DFT results

According to PBEsol+SOC, Al₃CuNi₂ (#123) has an electronic DOS in a window of about ±0.4 eV centered on the Fermi energy of 0.298 states/eV per atom.
At the vdW-DF3-opt1 level, a substitutional Ni impurity at the Si site (Ni_Si) in 1T-silicon ditelluride (substituted fraction x = 1/9) (remark: doubtful) shows an electronic DOS in a window of about ±0.4 eV centered on the Fermi energy of 0.421 states/eV per atom.
According to HSE06, CsCl-type cobalt monoaluminide has an electronic DOS in a window of about ±0.4 eV centered on the Fermi energy of 0.259 states/eV per atom.
At the LDA+U level, a substitutional Sb impurity at the Bi site (Sb_Bi) (site 2 of 2) in Bi₂FeMgO₆ (#146) (substituted fraction x = 1/8) shows an electronic DOS in a window of about ±0.4 eV centered on the Fermi energy of 0.170 states/eV per atom, a spin polarisation in the vicinity of the Fermi level of 63.69 %, a net spin magnetic moment per cell of 18 Bohr magnetons and a maximum site-projected spin moment of 4.070 Bohr magnetons.
According to HSE06, Zn substituting for Ga in NiGa4Al (I4/mcm) (1 in 16) (remark: doubtful) has an electronic DOS in a window of about ±0.4 eV centered on the Fermi energy of 0.226 states/eV per atom.
At the HISS level, Br substituting for Se (site 4 of 4) in Pt5SSe4Te5 (P3m1) (1 in 12) shows an electronic DOS in a window of about ±0.4 eV centered on the Fermi energy of 0.278 states/eV per atom.
At the v2-sregTM level, VZnScO₄ (#74) shows an electronic DOS in a window of about ±0.4 eV centered on the Fermi energy of 0.255 states/eV per atom, a spin polarisation in the vicinity of the Fermi level of 99.44 % and a maximum site-projected spin moment of 1.752 Bohr magnetons.
According to r2SCAN, a neutral Fe-site vacancy (V_Fe) (site 3 of 4) in CoFe₁₅ (#221) (simulation box of 32 atoms) has an electronic DOS in a window of about ±0.4 eV centered on the Fermi energy of 0.725 states/eV per atom, a spin polarisation in the vicinity of the Fermi level of -42.14 %, a net spin magnetic moment per cell of 78.09 Bohr magnetons and a maximum site-projected spin moment of 2.734 Bohr magnetons.
According to SOGGA, a substitutional Bi impurity at the Mo site (Bi_Mo) in A15 trimolybdenum silicide (#223) (substituted fraction x = 1/24) has an electronic DOS in a window of about ±0.4 eV centered on the Fermi energy of 0.530 states/eV per atom.
At the HSEsol level, a substitutional Sr impurity at the Ba site (Sr_Ba) in Nb₂BaNaO₆ (#123) (with 16.7% strontium) shows an electronic DOS in a window of about ±0.4 eV centered on the Fermi energy of 0.140 states/eV per atom.
According to PBEsol, a neutral Pd-on-Mo antisite in Hf2MoPd (Fm-3m) (32-atom cell) has an electronic DOS in a window of about ±0.4 eV centered on the Fermi energy of 0.612 states/eV per atom.
According to r2SCAN, a substitutional La impurity at the Ba site (La_Ba) (site 1 of 3) in Ga₂Ba₆O (#14) (substituted fraction x = 1/24) has an electronic DOS in a window of about ±0.4 eV centered on the Fermi energy of 0.855 states/eV per atom.